{"compound": "ZrTaNb2N4", "space_group": "#156", "method": "PET-MAD-S 1.6 (machine-learned potential)", "compression modulus [GPa]": 244}